{"formula": "RuCoNb(112̄0) surface", "sg": "P6₃/mmc", "xc": "RPA, on RPBE's structures", "ΔE_H* (RPA) [eV]": -0.79}
{"formula": "NiB", "sg": "Cmcm", "case": "(111) surface, sites: 1", "xc": "RPA, on RPBE's structures", "ΔE_H* (RPA) [eV]": -0.28}
{"formula": "MoSb₂S(001) surface", "sg": "P1̄", "case": "sites: 1", "xc": "RPA, on RPBE's structures", "ΔE_H* (RPA) [eV]": -0.04, "RPA adsorption energy of OH [eV]": -0.11, "E_ads(H) − E_ads(OH) (RPA) [eV]": 0.07}
{"formula": "ZnFe₅(001) surface", "sg": "P4/mmm", "case": "sites: 1", "xc": "RPA, on RPBE's structures", "ΔE_H* (RPA) [eV]": -0.19, "ΔE_N* (RPA) [eV]": -0.71, "hydrogen adsorption energy minus nitrogen adsorption energy within the random-phase approximation (RPA) [eV]": 0.51}
{"formula": "AlPt₂Mg(111) surface", "sg": "P4/mmm", "case": "sites: 2", "xc": "RPA, on RPBE's structures", "ΔE_H* (RPA) [eV]": -0.23, "RPA adsorption energy of CO [eV]": -0.55, "E_ads(H) − E_ads(CO) (RPA) [eV]": 0.33}
{"formula": "ZrSiAs(001) surface", "sg": "P4/nmm", "case": "sites: 1", "xc": "RPA, on RPBE's structures", "ΔE_H* (RPA) [eV]": -0.29}
{"formula": "B2 RuSi(110) surface", "case": "sites: 2", "xc": "RPA, on RPBE's structures", "ΔE_H* (RPA) [eV]": -0.12, "RPA adsorption energy of CO [eV]": -1.19, "E_ads(H) − E_ads(CO) (RPA) [eV]": 1.07}
{"formula": "GaNi₃Ge₂Si₃(101) surface", "sg": "Imm2", "case": "sites: 2", "xc": "RPA, on RPBE's structures", "ΔE_H* (RPA) [eV]": -0.06, "RPA adsorption energy of CO [eV]": 0.09, "E_ads(H) − E_ads(CO) (RPA) [eV]": -0.15}